Simulation summary

GeTiO₄ in P-42₁m, +1.6% biaxial strain in the (001) plane, other dimensions held by PBE => hole mass (harmonic mean over directions) 1.868 m_e, energy relative to the unstrained cell 5.906 meV/atom, mean in-plane stress, positive in tension 6.013 GPa
MoVS₃Te in P3m1 by PBE+D3(BJ) => formation energy -0.79 eV/atom